Calculations on a surface O atom (bonded to 3 Ti, and to Ga of the adsorbate; level with the adsorbate-free surface's top heavy atom) beside intact adsorbed GaMe3 on O-terminated TiN(111) (1 ML of O on the sites of the next N layer, with H on one third of the O atoms) (surface concentration Γ = 1.08 nm⁻²) with r2SCAN+rVV10 (remark: an idealized termination) yield a shortest bond length O-Ti of 2.04 Å, a longest bond length O-Ti of 2.05 Å and a bond length O-Ga (to the adsorbate) of 2.12 Å.